First-principles data

NaBiCl4 (sodium tetrachlorobismuthate), isolated sheet by PBEsol → VBM depth below vacuum 7.5 eV
GeSe2 (germanium(IV) selenide), isolated sheet, with the lattice vectors of GeS2 by HSE06 → VBM depth below vacuum 5.0 eV
In6Se5S, isolated sheet, uniaxial strain of -2% parallel to the shortest primitive vector by PBE+D3(BJ) (remark: doubtful) → VBM depth below vacuum 5.8 eV
Sc2Se2Te, isolated sheet, strained +1.2% along both in-plane axes by r²SCAN → VBM depth below vacuum 6.1 eV
As2Te3 (diarsenic tritelluride), isolated sheet, strained +2.4% along both in-plane axes by PBE+D3(BJ) → VBM depth below vacuum 4.9 eV
GaAsP2, isolated sheet, uniaxially strained by +1.5% along a shortest lattice vector, transverse dimensions unchanged by PBE (remark: doubtful) → VBM depth below vacuum 5.7 eV
GeSiCS, sheet by HSE06 (remark: doubtful) → VBM depth below vacuum 3.9 eV
MoTe2, sheet by LDA → VBM depth below vacuum 5.1 eV
SnBiSbTe4, isolated sheet by revTPSS (remark: doubtful) → VBM depth below vacuum 5.2 eV
WMoSe3Te, isolated sheet, uniaxial strain of +0.75% parallel to the shortest primitive vector by rev-vdW-DF2 (remark: doubtful) → VBM depth below vacuum 5.5 eV
Hf2ZrS3Se3, isolated sheet by PBEsol → VBM depth below vacuum 5.7 eV
InS, sheet, +0.75% uniaxial strain in its plane, at right angles to a shortest lattice vector by r²SCAN → VBM depth below vacuum 6.6 eV
Ti2N2FBr, isolated sheet, strained +1% along both in-plane axes by HSE06 (remark: doubtful) → VBM depth below vacuum 7.2 eV
ZrPtSe2Te2, isolated sheet by HSE06 (remark: doubtful) → VBM depth below vacuum 5.2 eV
SnBrI, isolated sheet, with the lattice vectors of PbBrI by PBEsol (remark: doubtful) → VBM depth below vacuum 6.3 eV
InGaSSe, isolated sheet by WC (remark: doubtful) → VBM depth below vacuum 6.4 eV
Sb2Te2Se, isolated sheet, strained +2% along both in-plane axes by PBEsol → VBM depth below vacuum 5.1 eV
MoSeTe, isolated sheet by HSE06 (remark: doubtful) → VBM depth below vacuum 5.1 eV
WSeTe, isolated sheet by RPBE (remark: doubtful) → VBM depth below vacuum 4.5 eV
HfSn2SSe5, isolated sheet, uniaxially strained by +1% along a shortest lattice vector, transverse dimensions unchanged by PBE (remark: doubtful) → VBM depth below vacuum 6.0 eV
HfZrO4, sheet, +1% uniaxial strain in its plane, at right angles to a shortest lattice vector by PBE → VBM depth below vacuum 7.8 eV
Bi2Te3 (dibismuth tritelluride), isolated sheet, strained +0.5% along both in-plane axes by MS2 → VBM depth below vacuum 5.5 eV
InGaSe2, isolated sheet by PBE (remark: doubtful) → VBM depth below vacuum 5.6 eV
PtTe2 (platinum ditelluride), isolated sheet by PBEsol → VBM depth below vacuum 4.8 eV
InSbSeTe2, isolated sheet by HSEsol (remark: doubtful) → VBM depth below vacuum 5.8 eV
GeSSe, isolated sheet, strained +3% along both in-plane axes by PW91 (remark: doubtful) → VBM depth below vacuum 6.5 eV
SnBi2Te4, sheet by PBEsol → VBM depth below vacuum 5.1 eV
LiSbSe2, isolated sheet, strained +2% along both in-plane axes by PBE → VBM depth below vacuum 4.9 eV
W2S3Se, isolated sheet, ΔL/L_0 = +1% along the in-plane direction orthogonal to a shortest lattice vector, other dimensions clamped by r²SCAN (remark: doubtful) → VBM depth below vacuum 5.5 eV
SnO (tin(II) oxide), isolated sheet, +2.25% in-plane uniaxial strain perpendicular to the shortest lattice vector by LDA → VBM depth below vacuum 5.6 eV
BiSbS3, isolated sheet, strained +1.6% along both in-plane axes by LDA (remark: doubtful) → VBM depth below vacuum 6.3 eV
HfSn3Se6S2, sheet, -1.5% biaxial strain in its plane by PBE0@PBE → VBM depth below vacuum 6.8 eV